First-principles data

r²SCAN+rVV10 run on CmSI (space group P21/c) finished: density ρ = 7.66 g/cm³, signed distance to the hull of all other phases (positive above) = 12 meV/atom, atomization energy per atom = 4.84 eV/atom
r2SCAN run on Co2YLuC2 (space group Pmmm), (013) facet finished: surface energy γ = 1.99 J/m²
HSE06 run on NiGd6Ba7Te12 (space group R-3) finished: calculated minimum vertical gap between the valence and conduction bands = 0.46 eV
r²SCAN+rVV10 run on Ni4CuSe5 (space group C2/m) finished: formation energy per atom = -0.30 eV/atom
r2SCAN run on PdMn3 (space group R-3m) finished: calculated bandgap = 0.00 eV
HSE06 run on CdK4O3 (space group Imm2) finished: calculated bandgap = 2.61 eV
r²SCAN+rVV10 run on SnFe2AgC2O4F12 (space group C2/m), (010) facet finished: surface energy γ = 0.44 J/m²
r²SCAN+rVV10 run on AuNiTe (space group C2/m) finished: formation energy per atom = -0.10 eV/atom
HSE06 run on sulfur (space group I41/acd) finished: calculated bandgap = 2.05 eV [lab value: S (orthorhombic, Fddd): band gap 2.6 eV]
r2SCAN run on Co2GaB (space group C2/m) finished: total magnetic moment per atom = 0.00 Bohr magnetons per atom
r²SCAN+U run on In2MnZnCu2O6 (space group Pc) finished: mean atomic volume = 13.3 Å³/atom
r²SCAN+rVV10 run on HgAs2O6 (space group P-31m) finished: total magnetic moment per atom = 0.00 Bohr magnetons per atom
HSE06 run on Si3O4N2H2 (space group C2/c) finished: calculated minimum vertical gap between the valence and conduction bands = 6.90 eV
r2SCAN run on Cu4Nb (space group I4/m) finished: mean atomic volume = 12.8 Å³/atom
r²SCAN+rVV10 run on AlLiHO (space group P-3m1) finished: mean atomic volume = 8.7 Å³/atom
r²SCAN+rVV10 run on Ga6HgGeAs8 (space group F-43m) finished: density ρ = 5.74 g/cm³, signed distance to the hull of all other phases (positive above) = 63 meV/atom, atomization energy per atom = 3.24 eV/atom, N(EF) = 0.07 per eV per atom